Computed values

PBEsol gives the band of the antisymmetric deformation of SiH3 bonded to Si (2 modes per cell) at the reacting site after the step Si2H6(g) → Si2H5* + H* (at neighbouring atoms of two dimers in one row (bare Si and bare Ge)) on clean Si(001)-2×1 (2.4 nm² cell) (remark: the product may have lower forms) an intensity-weighted harmonic frequency ΣI_iω_i/ΣI_i of 857 cm^-1.